DFT results

With hybrid DFT (HSE06), we obtain for monoclinic Br3ClHg5 (space group #8) a calculated least direct gap of 2.54 eV.